Task: estimate the DD-PBE0 on HSE06 geometries result for a pair made of vanadium incorporated on the silicon sublattice and a silicon-on-carbon antisite in 4H-carborundum (4H polytype, charge -1, spin 1, on the quasi-cubic site of C and the quasi-cubic site of Si, about C3v symmetry, nucleus: C with 3 Si at 1.83 to 1.84 Å and 1 V at 2.00 Å, 2.0 Å from the atom with the most spin, mean of 3 alike).
Answer: isotropic ¹³C hyperfine coupling a -9.25 MHz, axial ¹³C hyperfine coupling b (A∥ = a + 2b) 1.55 MHz and net spin on the atom (in its Voronoi cell) 0.015 electrons